Calculated properties

## crystalline InGaZnO<sub>4</sub> (R3m) at a substitutional Al doping level of 3.1×10²¹/cm³ (Ga-site fraction 25%), crystalline, separate Ga and Zn layers, periodic dopants (q = 0), undoped r2SCAN cell, w/o SOC
HSE06 on r²SCAN geometries results
remark: not checked against measurements
impurity potential seen by electrons 2.69 eV from E<sub>C</sub> at a crystal momentum transfer of 1.12 Å⁻¹ (rms matrix element × V<sub>cell</sub>): 21 eV Å³

## SnO<sub>2</sub>:Ge (P42/mnm, 6.25% of the Sn sublattice, [Ge] = 1.7×10²¹ cm⁻³), neutral dopants arranged periodically, fixed undoped r2SCAN cell, without spin-orbit interaction
TASK on r²SCAN geometries results
remark: not checked against measurements
impurity potential seen by electrons 1.90 eV from E<sub>C</sub> at a crystal momentum transfer of 0.82 Å⁻¹ (rms matrix element × V<sub>cell</sub>): 5 eV Å³

## bulk ZnO (P63mc) in which boron occupies 2.78% of the zinc positions (impurity density 1.2×10²¹ cm⁻³), neutral dopants arranged periodically, fixed undoped r2SCAN cell, without spin-orbit interaction
HSE06 on r²SCAN geometries results
remark: not checked against measurements
impurity potential seen by electrons 1.05 eV from E<sub>C</sub> at a crystal momentum transfer of 0.60 Å⁻¹ (rms matrix element × V<sub>cell</sub>): 59 eV Å³

## β-Ga2O3 (C2/m) with Al on 8.33% of the Ga sites (3.2×10²¹ cm⁻³), periodic array of neutral dopants, site beside 6 O, at the undoped r2SCAN lattice, site symmetry m, no spin-orbit coupling
LAK on r²SCAN geometries results
remark: not checked against measurements; another form is close in energy, and other methods may prefer it
impurity potential seen by electrons 1.74 eV from E<sub>C</sub> at a crystal momentum transfer of 0.87 Å⁻¹ (rms matrix element × V<sub>cell</sub>): 22 eV Å³

## β-Ga2O3 (C2/m) with B on 8.33% of the Ga sites (3.2×10²¹ cm⁻³), periodic array of neutral dopants, site beside 4 O, at the undoped r2SCAN lattice, no spin-orbit coupling
r2SCAN results
remark: not checked against measurements
impurity potential seen by electrons 1.74 eV from E<sub>C</sub> at a crystal momentum transfer of 0.87 Å⁻¹ (rms matrix element × V<sub>cell</sub>): 57 eV Å³

## bulk ZnO (P63mc) in which fluorine occupies 2.78% of the oxygen positions (impurity density 1.2×10²¹ cm⁻³), neutral dopants arranged periodically, fixed undoped r2SCAN cell, without spin-orbit interaction
LAK on r²SCAN geometries results
remark: not checked against measurements
impurity potential seen by electrons 1.05 eV from E<sub>C</sub> at a crystal momentum transfer of 0.60 Å⁻¹ (rms matrix element × V<sub>cell</sub>): 37 eV Å³

## ZnO (P63mc) with Hf on 2.78% of the Zn sites (1.2×10²¹ cm⁻³), periodic array of neutral dopants, at the undoped r2SCAN lattice, no spin-orbit coupling
HSE06 on r²SCAN geometries results
remark: not checked against measurements
impurity potential seen by electrons 1.05 eV from E<sub>C</sub> at a crystal momentum transfer of 0.60 Å⁻¹ (rms matrix element × V<sub>cell</sub>): 40 eV Å³

## SiGe (F-43m) with C replacing 3.7% of the Ge atoms (8.7×10²⁰ cm⁻³), chemically ordered alloy, periodic neutral impurities, r2SCAN lattice of the undoped host, spin-orbit coupling neglected
r2SCAN results
remark: not checked against measurements
impurity potential seen by electrons 0.12 eV from E<sub>C</sub> at a crystal momentum transfer of 1.07 Å⁻¹ (rms matrix element × V<sub>cell</sub>): 45 eV Å³

## Sb-doped 3C-SiC (F-43m) with 6.25% of the C sites substituted (3.0×10²¹ cm⁻³), neutral dopants arranged periodically, fixed undoped r2SCAN cell, without spin-orbit interaction
r2SCAN results
remark: not checked against measurements
impurity potential seen by electrons 0.00 eV from E<sub>C</sub> at a crystal momentum transfer of 1.44 Å⁻¹ (rms matrix element × V<sub>cell</sub>): 130 eV Å³

## crystalline InGaZnO<sub>4</sub> (R3m) at a substitutional Y doping level of 3.1×10²¹/cm³ (Ga-site fraction 25%), crystalline, separate Ga and Zn layers, periodic dopants (q = 0), undoped r2SCAN cell, w/o SOC
LAK on r²SCAN geometries results
remark: not checked against measurements
impurity potential seen by electrons 2.69 eV from E<sub>C</sub> at a crystal momentum transfer of 1.12 Å⁻¹ (rms matrix element × V<sub>cell</sub>): 81 eV Å³

## SiGe (F-43m) with Pb replacing 3.12% of the Si atoms (7.3×10²⁰ cm⁻³), chemically ordered alloy, periodic neutral impurities, r2SCAN lattice of the undoped host, spin-orbit coupling neglected
TASK on r²SCAN geometries results
remark: not checked against measurements
impurity potential seen by electrons 0.04 eV from E<sub>C</sub> at a crystal momentum transfer of 0.57 Å⁻¹ (rms matrix element × V<sub>cell</sub>): 57 eV Å³

## I-substituted β-Ga<sub>2</sub>O<sub>3</sub> (C2/m, I on O sites, I/(I+O) = 2.78 at.%, 1.6×10²¹ cm⁻³), periodic array of neutral dopants, site beside 3 Ga (1 of them tetrahedral), at the undoped r2SCAN lattice, no spin-orbit coupling
TASK on r²SCAN geometries results
remark: not checked against measurements; forms that distort the whole host were lower
impurity potential seen by electrons 1.21 eV from E<sub>C</sub> at a crystal momentum transfer of 0.67 Å⁻¹ (rms matrix element × V<sub>cell</sub>): 94 eV Å³